Computed values

With HSE12s, we obtain for a (001)-oriented HgPb$_{2}$Br$_{4}$ surface (C2/m) (14.4 Å thick) a calculated VBM–CBM gap of 2.77 eV.